SrNiPt2Al2 [Cmmm] was studied in DFT-PBE, where its formation energy per atom equals -0.85 eV/atom.